Simulation summary

Calculations on the In_Ge defect in TaNbGe (Pnma) (1 out of 8) with optB88-vdW yield a near-Fermi-level density of states (DOS, window half-width ≈ 0.4 eV) of 0.398 states/eV per atom.

Calculations on a neutral O interstitial in YGaI4 (C2/m) (36-atom cell, from the pure elements) with HSE (remark: doubtful: it includes the strain energy of another functional's geometry) yield a defect formation enthalpy ΔHf of -1.47 eV.

Calculations on Sr2HfS4 (Pbam) with DD-r²SCANH yield a theoretical largest gap near EF of 2.991 eV and a theoretical gap between the highest occupied and lowest unoccupied levels of 2.991 eV.

Calculations on a (10-10) slab of Rb2LiTiCl6 (P-3m1) (film thickness 6.0 Å) with HSE12s yield a magnetic moment per atom of 0.10 μB per atom.

With WC, we obtain for a (010) slab of NaC (Immm) (film thickness 16.2 Å) (remark: doubtful: it includes the strain energy of another functional's geometry) a γ_surf of 0.51 J/m^2.

Calculations on the V_P⁰ defect in Ba4GeP (P4/mmm) (supercell size: 24 atoms) with HSE (remark: doubtful: the average over energy may be far from the value at the Fermi level itself, and can even change the other way) yield a near-Fermi-level density of states (DOS, window half-width ≈ 0.4 eV) of 0.551 states/eV per atom.

With r²SCAN+rVV10, we obtain for the Lu_Mg defect in geikielite (MgTiO3) (R-3) (1 out of 8) a total magnetic moment per cell of 1 μ_B and a maximum local spin moment of 0.384 μ_B.

With LDA, we obtain for the Ga_Mg defect in K2MgC2O6 (R-3m) (1 out of 4) a total magnetic moment per cell of 1 μ_B and a maximum local spin moment of 0.419 μ_B.

With r²SCAN, we obtain for Hf substituting for Nb in NbW2Ge2Si4 (Fmm2) (1 in 4) a near-Fermi-level density of states (DOS, window half-width ≈ 0.4 eV) of 0.209 states/eV per atom.

Calculations on a (11-20) slab of δ-Pd2Al3 (film thickness 4.2 Å) with HSE yield a WF of 4.68 eV.

Measurements on AgNCO (P21/m) find a formation enthalpy of -88.3 kJ/mol, or -0.229 eV/atom (298.15 K). With rVV10, we obtain for AgNCO (P21/m) a ΔHf of -0.33 eV/atom.

With r²SCAN, we obtain for a (110) slab of MgCoAs (Pnma) (film thickness 5.0 Å) a mean nearest-neighbour (NN) spacing of 2.414 Å, a vertical distance between the film's topmost and bottommost nuclei of 4.744 Å and a closest atom–atom distance of 2.242 Å.

Calculations on a (110) slab of Mg2STe (I-42d) (film thickness 6.4 Å) with HSE yield a theoretical Eg^dir of 3.372 eV.

Calculations on the V_Pt⁰ defect (next to 6 Se) in Sn2Pt2S3Se5 (P3m1) (48 atoms per supercell, pure elements as reference) with vdW-DF-cx (remark: doubtful: it includes the strain energy of another functional's geometry) yield a defect formation enthalpy ΔHf of 3.26 eV.

Calculations on the Sc_U defect (site 1 of 4) in U4B3C5 (Pmm2) (Sc doping level: 12.5%) with r²SCAN yield a cell length a of 3.243 Å, a b lattice parameter of 3.604 Å, a cell length c of 11.80 Å, a ⟨dNN⟩ (dopant site, 11-fold coordination) of 2.599 Å and a change in average atomic volume of -0.832 %.

Calculations on Ba2AuSi (R3m) with GGA-PBEsol yield a near-Fermi-level density of states (DOS, window half-width ≈ 0.2 eV) of 0.777 states/eV per atom and a ⟨vF⟩ of 2.979 10⁵ m/s.